r²SCAN run on amorphous InGaZnO₄, Zn atom (neighbours O at 1.94, 1.97 and 1.98 Å; H at 1.62 Å; nearest metal Ga at 2.91 Å; 1.62 Å from the defect) at interstitial H (charge -1; as H on metal; nearest metals Zn at 1.6 Å, Ga at 1.7 Å, Zn at 3.0 Å, Zn at 3.2 Å and Ga at 3.3 Å) (remark: such values missed their lab check; a learned potential made the glass; usually not the lowest form at this charge) finished: ⁶⁷Zn quadrupolar coupling constant C_Q = -13.2 MHz, electric-field-gradient (EFG) asymmetry η = 0.83
DD-PBE0 run on Cl_O in amorphous In-Ga-Zn-O (In:Ga:Zn = 10:1:1), at an O site originally bonded to In at 2.15 Å, In at 2.15 Å, In at 2.21 Å, In at 2.21 Å (remark: a learned potential made the glass; not checked against measurements; one site in one model) finished: V_O filling energy per ½Cl₂ (charge 0 vacant, +1 occupied, ε_F at the CBM, negative if energy is released) = -0.79 eV, V_O filling energy per ½Cl₂ (charge +2 vacant, +1 occupied, ε_F at the CBM, negative if energy is released) = -1.69 eV